Computed values

When Al-substituted polar orthorhombic Hf0.5Zr0.5O2 with Al on 6.25% of cation sites and 1.56% of the O sites vacant to compensate it ((001) layer biaxially strained by +2%, one Hf15Zr15Al2O63 quasirandom cell, no configurational averaging) is calculated with r²SCAN+rVV10 (remark: not checked against measurements), the εr^S (static, mean) is 27.4, the out-of-plane static dielectric constant at fixed strain is 30.3, the ⟨ε∞⟩ is 4.77, the static dielectric constant along the long a axis at fixed strain is 21.0, the strain-clamped static dielectric constant εbb is 30.9 and the ε33^S (static, polar axis c) is 30.3.
We ran hybrid DFT (HSE06) on HfO2 in the monoclinic P21/c phase with cation-site fractions of 12.5% Al and 6.25% Ti and a compensating O-site vacancy fraction of 3.12% (zero pressure, one Hf26Al4Ti2O62 SQS) and found that its εr^S (static, mean) is 17.6, its ε_min^S (static, smallest principal value) is 15.3, its intermediate principal clamped static permittivity ε^S is 18.0 and its largest principal low-frequency dielectric constant, clamped (fixed strain) is 19.4.
When HfO2:Be (3.12 cat%) in the monoclinic P21/c phase with compensating V_O on 1.56% of sites (zero pressure, one Hf31BeO63 SQS) is calculated with r²SCAN+rVV10, the εr^S (static, mean) is 16.9, the ε_min^S (static, smallest principal value) is 14.1, the intermediate principal clamped static permittivity ε^S is 17.9 and the largest principal low-frequency dielectric constant, clamped (fixed strain) is 18.9.
We ran DFT (LDA) on tetragonal (P42/nmc) ZrO2 with Zn on 3.12% of the cation sites and Mo on 3.12% of the cation sites (stress-free, one quasi-random Zr30ZnMoO64 cell) (remark: the same calculation in r2SCAN+rVV10 missed its lab check) and found that its εr^S (static, mean) is 39.5, its ε_min^S (static, smallest principal value) is 21.9, its intermediate principal clamped static permittivity ε^S is 46.9 and its largest principal low-frequency dielectric constant, clamped (fixed strain) is 49.7.
When tetragonal (P42/nmc) Hf0.5Zr0.5O2 with Gd on 6.25% of the cation sites and compensating vacancies on 1.56% of the O sites (clamped to the polar phase's (111) plane at +1% biaxial strain, in its own lowest orientation, one quasi-random Hf15Zr15Gd2O63 cell) is calculated with DFT (LDA) (remark: the same calculation in r2SCAN+rVV10 missed its lab check; the tetragonal cell is distorted, and is tetragonal only on average), the εr^S (static, mean) is 40.4, the out-of-plane static dielectric constant (constant strain, fourfold axis ~55° from the surface normal) is 32.9, the ε_min^S (static, smallest principal value) is 22.5, the intermediate principal clamped static permittivity ε^S is 39.7 and the largest principal low-frequency dielectric constant, clamped (fixed strain) is 58.9.
We ran DFT-PBEsol on tetragonal (P42/nmc) Hf0.5Zr0.5O2 with C on 6.25% of the cation sites (stress-free, one quasi-random Hf15Zr15C2O64 cell) (remark: the same calculation in r2SCAN+rVV10 missed its lab check; the tetragonal cell is distorted, and is tetragonal only on average) and found that its εr^S (static, mean) is 29.0, its ε_min^S (static, smallest principal value) is 23.3, its intermediate principal clamped static permittivity ε^S is 29.9 and its largest principal low-frequency dielectric constant, clamped (fixed strain) is 33.8.
When HfO2:Al,F (P21/c monoclinic) with 6.25% cation-site Al and 3.12% anion-site F (zero pressure, one Hf30Al2O62F2 SQS) is calculated with hybrid DFT (HSE06), the εr^S (static, mean) is 17.0, the ε_min^S (static, smallest principal value) is 14.3, the intermediate principal clamped static permittivity ε^S is 17.7 and the largest principal low-frequency dielectric constant, clamped (fixed strain) is 19.0.
We ran r²SCAN+rVV10 on Ge-doped tetragonal ZrO2 (P42/nmc, 12.5% cation substitution) with dopants sequentially filling adjacent cation planes perpendicular to the a axis of the polar phase (no applied stress or strain, modeled with a Zr28Ge4O64 cell) (remark: this method missed its lab check; the tetragonal cell is distorted, and is tetragonal only on average) and found that its εr^S (static, mean) is 34.9, its ε_min^S (static, smallest principal value) is 20.4, its intermediate principal clamped static permittivity ε^S is 41.7 and its largest principal low-frequency dielectric constant, clamped (fixed strain) is 42.7.
We ran DFT (LDA) on the 4-formula-unit SrTiO3 perovskite supercell with 1 Zr substituted for Ti ((110) epi film, biaxial strain -2%, SG P1, pc axes a ≤ b, single domain, 0 K, const. strain) (remark: the same calculation in r2SCAN+rVV10 missed its lab check; for one orientation of the dopants; the cell is polar, so this may be a frozen ferroelectric's response; omits the quantum motion that keeps real SrTiO3 non-polar) and found that its Tr(ε_static)/3 is 148, its total (electronic + ionic) out-of-plane dielectric constant is 92.3, its εs along a is 113, its static relative permittivity along the b axis is 133 and its c-axis static κ is 199.
When Sc-doped polar orthorhombic (Pca2_1) HfO2 with Sc on 6.25% of cation sites, compensating vacancies on 1.56% and uncompensated vacancies on 1.56% of the O sites (zero pressure, one Hf30Sc2O62 SQS) is calculated with hybrid DFT (HSE06) (remark: not checked against measurements), the εr^S (static, mean) is 20.7, the ⟨ε∞⟩ is 4.52, the static dielectric constant along the long a axis at fixed strain is 18.2, the strain-clamped static dielectric constant εbb is 22.0 and the ε33^S (static, polar axis c) is 22.0.
We ran DFT (r2SCAN) on ZrO2:Al,Mo (12.5 and 6.25 cat%, respectively) in the monoclinic P21/c phase (zero pressure, one Zr26Al4Mo2O64 SQS) (remark: the monoclinic phase is strongly distorted) and found that its εr^S (static, mean) is 22.0, its ε_min^S (static, smallest principal value) is 16.6, its intermediate principal clamped static permittivity ε^S is 22.3 and its largest principal low-frequency dielectric constant, clamped (fixed strain) is 27.2.
We ran DFT-PBEsol on t-phase Hf0.5Zr0.5O2 (P42/nmc) with 6.25% La (cation-site basis) and 1.56% compensating O vacancies (O-site basis) (lattice-matched to the polar phase's (111) plane under 0% biaxial strain, own minimum-energy orientation, cation disorder from a single Hf15Zr15La2O63 SQS) (remark: the same calculation in r2SCAN+rVV10 missed its lab check; the tetragonal cell is distorted, and is tetragonal only on average) and found that its εr^S (static, mean) is 42.6, its out-of-plane static dielectric constant (constant strain, fourfold axis ~55° from the surface normal) is 40.1, its ε_min^S (static, smallest principal value) is 24.8, its intermediate principal clamped static permittivity ε^S is 49.7 and its largest principal low-frequency dielectric constant, clamped (fixed strain) is 53.3.
We ran r²SCAN+rVV10 on t-phase ZrO2 (P42/nmc) with 6.25% Sc (cation-site basis) and 1.56% compensating O vacancies (O-site basis) (lattice-matched to the polar phase's (111) plane under +2% biaxial strain, own minimum-energy orientation, cation disorder from a single Zr30Sc2O63 SQS) (remark: this method missed its lab check; the tetragonal cell is distorted, and is tetragonal only on average) and found that its εr^S (static, mean) is 33.7, its out-of-plane static dielectric constant (constant strain, fourfold axis ~55° from the surface normal) is 27.6, its ε_min^S (static, smallest principal value) is 19.8, its intermediate principal clamped static permittivity ε^S is 34.1 and its largest principal low-frequency dielectric constant, clamped (fixed strain) is 47.1.
We ran DFT (r2SCAN) on Al/W co-doped tetragonal ZrO2 (P42/nmc) with 6.25% Al and 3.12% W on the cation sites (zero pressure, one Zr29Al2WO64 SQS) (remark: the same calculation in r2SCAN+rVV10 missed its lab check; the tetragonal cell is distorted, and is tetragonal only on average) and found that its εr^S (static, mean) is 40.8, its ε_min^S (static, smallest principal value) is 18.7, its intermediate principal clamped static permittivity ε^S is 43.2 and its largest principal low-frequency dielectric constant, clamped (fixed strain) is 60.4.
When a rutile TiO2 supercell (8 formula units) containing 1 oxygen vacancy and 2 Ga substituting for Ti (most stable structure found, P1 symmetry, monodomain (101) film epitaxially constrained to IrO2, axes referred to ideal rutile, evaluated at fixed strain and 0 K) is calculated with r²SCAN+rVV10 with PBEsol's Born charges and ε∞ (remark: this method missed its lab check; for one orientation of the dopants; undoped rutile TiO2 comes out much too soft), the Tr(ε_static)/3 is 76.8, the total (electronic + ionic) out-of-plane dielectric constant is 74.6, the εs along a is 101, the static relative permittivity along the b axis is 76.8 and the c-axis static κ is 52.5.
We ran DFT (r2SCAN) on tetragonal (P42/nmc) Hf0.5Zr0.5O2 with Yb on 18.8% of the cation sites and compensating vacancies on 4.69% of the O sites (stress-free, one quasi-random Hf13Zr13Yb6O61 cell) (remark: the same calculation in r2SCAN+rVV10 missed its lab check; the tetragonal cell is distorted, and is tetragonal only on average; nearer to cubic than to tetragonal) and found that its εr^S (static, mean) is 30.9, its ε_min^S (static, smallest principal value) is 27.7, its intermediate principal clamped static permittivity ε^S is 29.4 and its largest principal low-frequency dielectric constant, clamped (fixed strain) is 35.6.
When t-phase Hf0.5Zr0.5O2 (P42/nmc) with 12.5% La (cation-site basis) and 3.12% compensating O vacancies (O-site basis) (lattice-matched to the polar phase's (001) plane under -2% biaxial strain, own minimum-energy orientation, cation disorder from a single Hf14Zr14La4O62 SQS) is calculated with DFT-PBEsol (remark: the same calculation in r2SCAN+rVV10 missed its lab check; the tetragonal cell is distorted, and is tetragonal only on average), the εr^S (static, mean) is 32.9, the static dielectric constant ε33 along the film normal (fixed strain, 4-fold axis along the normal) is 31.0, the ε_min^S (static, smallest principal value) is 28.7, the intermediate principal clamped static permittivity ε^S is 32.8 and the largest principal low-frequency dielectric constant, clamped (fixed strain) is 37.3.
When tetragonal (P42/nmc) Hf0.5Zr0.5O2 with Dy on 12.5% of the cation sites and compensating vacancies on 3.12% of the O sites (stress-free, one quasi-random Hf14Zr14Dy4O62 cell) is calculated with r²SCAN+rVV10 (remark: this method missed its lab check; the tetragonal cell is distorted, and is tetragonal only on average; nearer to cubic than to tetragonal), the εr^S (static, mean) is 29.7, the ε_min^S (static, smallest principal value) is 25.1, the intermediate principal clamped static permittivity ε^S is 31.1 and the largest principal low-frequency dielectric constant, clamped (fixed strain) is 32.8.
We ran DFT (r2SCAN) on Te-substituted HfO2 with the tetragonal P42/nmc structure and an Te cation fraction of 6.25% (zero pressure, one Hf30Te2O64 SQS) (remark: the same calculation in r2SCAN+rVV10 missed its lab check; the tetragonal cell is distorted, and is tetragonal only on average) and found that its εr^S (static, mean) is 36.8, its ε_min^S (static, smallest principal value) is 21.9, its intermediate principal clamped static permittivity ε^S is 38.8 and its largest principal low-frequency dielectric constant, clamped (fixed strain) is 49.9.
We ran DFT-PBEsol on anatase TiO2 with 1 Bi for Ti and 1 F for O in 8 formula units (lowest arrangement found, stress-free, space group P1, the ideal anatase cell's axes a ≤ b, single domain at 0 K and fixed strain) (remark: the same calculation in r2SCAN+rVV10 missed its lab check; functionals give different space groups; the cell is polar, so this may be a frozen ferroelectric's response) and found that its Tr(ε_static)/3 is 64.3, its εs along a is 43.8, its static relative permittivity along the b axis is 119 and its c-axis static κ is 30.6.
We ran r²SCAN+rVV10 on tetragonal (P42/nmc) Hf0.5Zr0.5O2 with Fe on 6.25% of the cation sites and compensating vacancies on 1.56% of the O sites (stress-free, one quasi-random Hf15Zr15Fe2O63 cell) (remark: this method missed its lab check; the cell is held, and may deform if free; linear only in small fields; functionals disagree widely) and found that its εr^S (static, mean) is 46.7, its ε_min^S (static, smallest principal value) is 19.8, its intermediate principal clamped static permittivity ε^S is 51.9 and its largest principal low-frequency dielectric constant, clamped (fixed strain) is 68.5.
When monoclinic (P21/c) ZrO2 with Ti on 6.25% of the cation sites (clamped to the polar phase's (111) plane at +3% biaxial strain, in its own lowest orientation, one quasi-random Zr30Ti2O64 cell) is calculated with DFT (LDA) (remark: not checked against measurements), the εr^S (static, mean) is 22.4, the static permittivity normal to the film at fixed strain, with its long axis at about 55° to the film's normal, its twofold axis at about 55° to the film's normal and the normal within its obtuse angle is 22.6, the ⟨ε∞⟩ is 5.58, the ε_min^S (static, smallest principal value) is 17.8, the intermediate principal clamped static permittivity ε^S is 23.8 and the largest principal low-frequency dielectric constant, clamped (fixed strain) is 25.7.
We ran DFT-PBEsol on Sr-substituted polar orthorhombic HfO2 with Sr on 3.12% of cation sites and 1.56% of the O sites vacant to compensate it ((001) layer biaxially strained by +3%, one Hf31SrO63 quasirandom cell, no configurational averaging) (remark: not checked against measurements) and found that its εr^S (static, mean) is 27.7, its out-of-plane static dielectric constant at fixed strain is 29.2, its ⟨ε∞⟩ is 5.04, its static dielectric constant along the long a axis at fixed strain is 21.9, its strain-clamped static dielectric constant εbb is 32.1 and its ε33^S (static, polar axis c) is 29.2.
We ran r²SCAN+rVV10 on polar orthorhombic (Pca21) Hf0.5Zr0.5O2 ((101) film at +3% biaxial strain, one quasi-random Hf16Zr16O64 cell) (remark: not checked against measurements) and found that its εr^S (static, mean) is 28.1, its out-of-plane static dielectric constant at fixed strain is 25.3, its ⟨ε∞⟩ is 4.89, its static dielectric constant along the long a axis at fixed strain is 21.0, its strain-clamped static dielectric constant εbb is 31.5 and its ε33^S (static, polar axis c) is 31.9.
We ran DFT (LDA) on monoclinic (P21/c) ZrO2 with Gd on 6.25% of the cation sites and compensating vacancies on 1.56% of the O sites (clamped to the polar phase's (111) plane at +3% biaxial strain, in its own lowest orientation, one quasi-random Zr30Gd2O63 cell) (remark: not checked against measurements) and found that its εr^S (static, mean) is 20.7, its static permittivity normal to the film at fixed strain, with its long axis at about 55° to the film's normal, its twofold axis at about 55° to the film's normal and the normal within its obtuse angle is 20.6, its ⟨ε∞⟩ is 5.34, its ε_min^S (static, smallest principal value) is 17.4, its intermediate principal clamped static permittivity ε^S is 21.8 and its largest principal low-frequency dielectric constant, clamped (fixed strain) is 22.9.
When (Ga, Li) co-doped rutile TiO2 (1 Ti-site Ga and 1 interstitial Li in 8 f.u.) (lowest arrangement found, stress-free, space group P-1, the ideal rutile cell's axes a ≤ b, single domain at 0 K and fixed strain) is calculated with DFT-PBEsol (remark: the same calculation in r2SCAN+rVV10 missed its lab check; a very soft mode makes the permittivity uncertain along one axis; functionals disagree over twofold along one direction; undoped rutile TiO2 comes out much too soft), the Tr(ε_static)/3 is 352, the εs along a is 387, the static relative permittivity along the b axis is 520 and the c-axis static κ is 155.
We ran r²SCAN+rVV10 on Gd-substituted polar orthorhombic HfO2 with Gd on 6.25% of cation sites and 1.56% of the O sites vacant to compensate it ((111) layer biaxially strained by -3%, one Hf30Gd2O63 quasirandom cell, no configurational averaging) (remark: not checked against measurements) and found that its εr^S (static, mean) is 20.5, its out-of-plane static dielectric constant at fixed strain is 22.0, its ⟨ε∞⟩ is 4.71, its static dielectric constant along the long a axis at fixed strain is 17.9, its strain-clamped static dielectric constant εbb is 21.1 and its ε33^S (static, polar axis c) is 22.5.
We ran hybrid DFT (HSE06) on O-deficient orthorhombic Pca2_1 Hf0.5Zr0.5O2 with uncompensated vacancies on 1.56% of the O sites (zero pressure, one Hf16Zr16O63 SQS) (remark: not checked against measurements) and found that its εr^S (static, mean) is 22.6, its ⟨ε∞⟩ is 4.72, its static dielectric constant along the long a axis at fixed strain is 19.7, its strain-clamped static dielectric constant εbb is 24.4 and its ε33^S (static, polar axis c) is 23.8.
We ran DFT (LDA) on monoclinic (P21/c) Hf0.5Zr0.5O2 with Er on 12.5% of the cation sites and compensating vacancies on 3.12% of the O sites (stress-free, one quasi-random Hf14Zr14Er4O62 cell) and found that its εr^S (static, mean) is 18.0, its ε_min^S (static, smallest principal value) is 15.5, its intermediate principal clamped static permittivity ε^S is 18.3 and its largest principal low-frequency dielectric constant, clamped (fixed strain) is 20.1.
When polar orthorhombic (Pca21) ZrO2 with La on 6.25% of the cation sites and compensating vacancies on 1.56% of the O sites ((111) film at -2% biaxial strain, one quasi-random Zr30La2O63 cell) is calculated with r²SCAN+rVV10 (remark: not checked against measurements), the εr^S (static, mean) is 26.2, the out-of-plane static dielectric constant at fixed strain is 28.5, the ⟨ε∞⟩ is 5.00, the static dielectric constant along the long a axis at fixed strain is 22.4, the strain-clamped static dielectric constant εbb is 25.9 and the ε33^S (static, polar axis c) is 30.4.
We ran hybrid DFT (HSE06) on monoclinic (P21/c) ZrO2 with Ni on 6.25% of the cation sites and compensating vacancies on 3.12% of the O sites (stress-free, one quasi-random Zr30Ni2O62 cell) and found that its εr^S (static, mean) is 18.6, its ε_min^S (static, smallest principal value) is 15.9, its intermediate principal clamped static permittivity ε^S is 19.3 and its largest principal low-frequency dielectric constant, clamped (fixed strain) is 20.5.
We ran DFT (r2SCAN) on ZrO2:Cd (6.25 cat%) in the monoclinic P21/c phase with compensating V_O on 3.12% of sites (zero pressure, one Zr30Cd2O62 SQS) and found that its εr^S (static, mean) is 19.8, its ε_min^S (static, smallest principal value) is 16.9, its intermediate principal clamped static permittivity ε^S is 20.7 and its largest principal low-frequency dielectric constant, clamped (fixed strain) is 21.6.